the study of adsorption in HSE06+D4 (starting from r2SCAN's structures) gives KNaGdTaO<sub>5</sub> (111) (space group P4/nmm) (slab: large) a ΔE<sub>ads</sub>(OH) at the HSE06-D4 level of 0.92 eV.

the study of adsorption in HSE06+D4 (starting from r2SCAN's structures) gives the (101) surface of La3NbO7 (space group Cmcm) a ΔE<sub>ads</sub>(OH) at the HSE06-D4 level of 0.92 eV.

the study of adsorption in HSE06+D4 (starting from r2SCAN's structures) gives thortveitite-type Y<sub>2</sub>Si<sub>2</sub>O<sub>7</sub> (110) a ΔE<sub>ads</sub>(OH) at the HSE06-D4 level of 1.72 eV.

the study of adsorption in HSE06+D4 (starting from r2SCAN's structures) predicts that Sn<sub>3</sub>WO<sub>6</sub> (001) (space group C2/c) has a ΔE<sub>ads</sub>(OH) at the HSE06-D4 level of 0.86 eV.